When subsurface interstitial F under the Si-terminated hexagonal MoSi2(10-11) surface (the most weakly bound atom of an adsorbed layer of 5.6 F atoms/nm² (4 per cell), with the others left on the surface, most stable site 2.15 to 4.3 Å deep) is calculated with RPBE on rescaled rev-vdW-DF2 geometries (remark: the same calculation in rev-vdW-DF2 missed its lab check on pure metals; metastable, as a structure with a displaced host atom lies lower), the energy relative to F on the surface is 5.21 eV.